First-principles data

Pd12TeSeS2 (Imm2, orthorhombic) by r²SCAN (remark: doubtful: it relaxed to a cell whose proportions differ from the given one's by over 8%) → formation energy per atom -0.22 eV atom⁻¹
Pt6Ir4AlCo (Amm2) by HSE (remark: not the ground state; doubtful) → formation energy per atom -0.23 eV atom⁻¹
OsRuAl4 (Pmc2_1, orthorhombic) by GGA-PBEsol → formation energy per atom -0.51 eV atom⁻¹
MgPt2Al (I4/mmm, tetragonal) by vdW-DF3-opt2 (remark: doubtful: it includes the strain energy of another functional's geometry) → formation energy per atom -0.93 eV atom⁻¹
Na5HCl3F (Cm, monoclinic) by GGA-PBEsol → formation energy per atom -1.65 eV atom⁻¹
MgNb2Ir2 (P4/mbm, tetragonal) by OFR2 (remark: doubtful: it includes the strain energy of another functional's geometry) → formation energy per atom -0.42 eV atom⁻¹
ZrSn3TeS7 (Pm) by rev-vdW-DF2 → formation energy per atom -0.71 eV atom⁻¹
Tc2P3 (C2/m) by vdW-DF2 (remark: doubtful: it includes the strain energy of another functional's geometry) → formation energy per atom -0.26 eV atom⁻¹
Fe4CoNiSn6 (Immm, orthorhombic) by r²SCAN (remark: doubtful) → formation energy per atom 0.06 eV atom⁻¹
K3Na3BiSb (Cm, monoclinic) by GGA-PBEsol → formation energy per atom -0.40 eV atom⁻¹
Sc6InGaAl4N12 (Cm) by DFT-LDA (remark: doubtful: it includes the strain energy of another functional's geometry) → formation energy per atom -1.57 eV atom⁻¹
V10Ge7 (P-31m, trigonal) by r2SCAN+SOC → formation energy per atom -0.36 eV atom⁻¹